Calculated properties

1. In2Al2N3P in Pm, neutral In-on-Al antisite (site 2 of 4), 32-atom cell: DFT-HSE06 calculated energy separation between the highest filled and lowest empty states 0.067 eV
2. orthorhombic Mg3 Mo1 N3 in No. 63, point defect Ge_N (site 2 of 2), 1 in 12: DFT (LDA) calculated energy separation between the highest filled and lowest empty states 0.000 eV
3. rhombohedral H1 In1 K1 in No. 166, neutral point defect Kr_i, 24-atom cell: DFT-HSE06 calculated energy separation between the highest filled and lowest empty states 0.000 eV
4. trigonal Bi2 K1 Rb1 Sn2 in No. 156, neutral point defect V_Bi (site 1 of 2), 24-atom cell: HSEsol calculated energy separation between the highest filled and lowest empty states 0.000 eV, largest atomic spin magnetic moment 0.077 Bohr magnetons
5. rock-salt GaN in No. 225, point defect Te_Ga, 1 in 16: DFT-HSE06 calculated energy separation between the highest filled and lowest empty states 0.000 eV
6. Ba3Au2Zn2As4 in P-3m1, Co substituting for Au, 1 in 6: SOGGA (remark: doubtful: the moment doesn't fit the electron count, so bands are partly filled on this k-mesh) calculated energy separation between the highest filled and lowest empty states 0.000 eV
7. half-Heusler LuPtSb in F-43m, Pb substituting for Sb, 1 in 8: DFT-PBEsol calculated energy separation between the highest filled and lowest empty states 0.000 eV
8. orthorhombic As4 Ga3 In3 Sb2 in No. 25, neutral point defect Sb_Ga (site 3 of 3), 24-atom cell: DFT-HSE06 calculated energy separation between the highest filled and lowest empty states 0.000 eV
9. monoclinic Cs1 K3 Mg2 Pb2 in No. 6: DFT-HSE06 calculated energy separation between the highest filled and lowest empty states 0.193 eV
10. orthorhombic perovskite ScAlO3, point defect Se_Al, 1 in 8: TASK calculated energy separation between the highest filled and lowest empty states 1.013 eV
11. FeSi-type RuSi, point defect Re_Ru, 1 in 16: WC calculated energy separation between the highest filled and lowest empty states 0.000 eV
12. monoclinic Au2 Mg1 O4 in No. 15, neutral point defect Au_Mg, 28-atom cell: DFT-r2SCAN calculated energy separation between the highest filled and lowest empty states 0.462 eV
13. SiGeO4 in Cmmm, V substituting for Si, 1 in 4: DFT-r2SCAN calculated energy separation between the highest filled and lowest empty states 1.252 eV
14. monoclinic ordered Ge0.125Si0.875 in No. 12, point defect P_Ge, 1 in 6: DFT-PBEsol calculated energy separation between the highest filled and lowest empty states 0.000 eV
15. MgZn2WO6 in R3, In substituting for Zn (3-fold site), 1 in 8: DFT-HSE06 (remark: doubtful: the k-mesh, or the interpolation on it, may be too coarse) calculated energy separation between the highest filled and lowest empty states 0.074 eV
16. rhombohedral LaAlO3 in R-3c, Ni substituting for Al, 25% Ni: WC calculated energy separation between the highest filled and lowest empty states 0.000 eV
17. orthorhombic ordered In0.875Ga0.125Sb in No. 25, neutral point defect H_i, 32-atom cell: DFT-r2SCAN calculated energy separation between the highest filled and lowest empty states 0.000 eV
18. Ba2RuN2 in I4/mmm, La substituting for Ba, 1 in 10: SOGGA calculated energy separation between the highest filled and lowest empty states 0.000 eV
19. Cd4Hg4S5Te3 in Pm: DFT-HSE06 calculated energy separation between the highest filled and lowest empty states 0.029 eV
20. trigonal Hf2 S3 Se5 Sn2 in No. 156, point defect Br_Se (site 3 of 5), 1 in 15: HSE06+D3(BJ) calculated energy separation between the highest filled and lowest empty states 0.000 eV
21. layered LiCrO2, point defect N_O, 1 in 14: DFT-HSE06 (remark: not the ground state) calculated energy separation between the highest filled and lowest empty states 2.162 eV, net μ_spin per cell 20 Bohr magnetons, largest atomic spin magnetic moment 2.873 Bohr magnetons
22. monoclinic Cd2 Pb1 Se4 Zn1 in No. 8, point defect Li_Zn, 1 in 4: HISS (remark: doubtful: the run may have ended in a false, metastable or unconverged electronic or spin state) calculated energy separation between the highest filled and lowest empty states 0.000 eV, net μ_spin per cell 0.000 Bohr magnetons, largest atomic spin magnetic moment 0.090 Bohr magnetons
23. trigonal ordered WS1.5Se0.5 in No. 156, point defect Ta_W (next to 3 S and 3 Se), 25% Ta: r²SCAN+D3(BJ) (remark: doubtful: the moment doesn't fit the electron count, so bands are partly filled on this k-mesh) calculated energy separation between the highest filled and lowest empty states 0.000 eV
24. tetragonal B2 Cu2 O6 Sr1 in No. 140, point defect Ag_Cu, 1 in 8: DFT-HSE06 (remark: not the ground state) calculated energy separation between the highest filled and lowest empty states 2.364 eV, net μ_spin per cell 5.997 Bohr magnetons, largest atomic spin magnetic moment 0.711 Bohr magnetons
25. In2Ga2P3Sb in P1, neutral P vacancy (next to 2 Ga and 2 In), 32-atom cell: DFT-PBEsol calculated energy separation between the highest filled and lowest empty states 0.000 eV
26. rhombohedral Bi1 Fe2 Na1 O6 in No. 146, neutral point defect V_Fe (site 1 of 2), 40-atom cell: DFT-HSE06 calculated energy separation between the highest filled and lowest empty states 0.000 eV, net μ_spin per cell 24 Bohr magnetons, largest atomic spin magnetic moment 3.717 Bohr magnetons
27. tetragonal Ag2 As1 Cu1 Se4 in No. 82: r²SCAN+D3(BJ)-ATM calculated energy separation between the highest filled and lowest empty states 0.000 eV
28. In2Ga8P5Sb5 in Cm: BEEF-vdW calculated energy separation between the highest filled and lowest empty states 0.000 eV
29. tetragonal S7 Y8 in No. 139, neutral point defect V_Y (site 3 of 3), 30-atom cell: DFT-HSE06 calculated energy separation between the highest filled and lowest empty states 0.000 eV
30. trigonal Ba3 Cu2 Mg2 Sb4 in No. 164, point defect La_Ba (12-fold site), 1 in 12: DFT-PBEsol calculated energy separation between the highest filled and lowest empty states 0.000 eV
31. Tl2InBiBr6 in R3, neutral H interstitial, 30-atom cell: DFT-HSE06 calculated energy separation between the highest filled and lowest empty states 0.880 eV, net μ_spin per cell 1 Bohr magnetons, largest atomic spin magnetic moment 0.081 Bohr magnetons
32. monoclinic As3 N1 Sn2 Zn2 in No. 5, point defect P_As (site 1 of 2), 1 in 12: DFT (LDA) (remark: doubtful: the k-points may have missed a band edge, or a crossing of bands) calculated energy separation between the highest filled and lowest empty states 0.026 eV